Within HSE06, KLi2P (R-3m) is found to have a calculated bandgap of 1.37 eV.
ThSeS (Pnma) was studied in HSE06, where its calculated bandgap equals 1.16 eV.
K2HgCoF6 (C2/m) was studied in r2SCAN, where its total magnetic moment per atom equals 0.00 μB per atom.
Within r2SCAN, LaNi3Be2 (P6/mmm) is found to have a calculated density of 7.12 g/cm³, a cohesive energy of 4.59 eV per atom and a D(EF) of 0.40 per eV per atom.
Within r2SCAN, TlUO3Cl (P2_1/m) is found to have a total magnetic moment per atom of 0.00 μB per atom.
Within PBE, CsAl2I7 (I4_1) is found to have a calculated bandgap of 3.43 eV.
RbLi3TiS4 (R3m) was studied in the Bethe-Salpeter equation (on r2SCAN's bands), where its Bethe-Salpeter binding energy Eb of the first singlet exciton equals 1.812 eV, its energy separation from S1 to the first bright excitonic state equals 195 meV, its total oscillator strength f_tot of the first bright exciton equals 0.21 per nm³, its oscillator strength of the first bright exciton along its strongest polarization direction equals 0.6 per nm³ and its exciton singlet–triplet splitting equals 208.7 meV.
Within HSE06, NbI3Br (P-1) is found to have a calculated direct band gap of 1.44 eV.
CaAlSiF (P4/nmm) was studied in r2SCAN, where its calculated bandgap equals 0.00 eV.
Within r2SCAN, Y3UOs4 (Im-3m) is found to have a total magnetic moment per atom of 0.00 μB per atom.
Rb2HgCl4 (I4/mmm) was studied in HSE06, where its calculated direct band gap equals 3.86 eV and its calculated energy gap including spin-orbit interaction equals 2.45 eV.
Within r2SCAN+rVV10, AlAsO3 (P6322) is found to have a bulk elastic modulus of 57 GPa.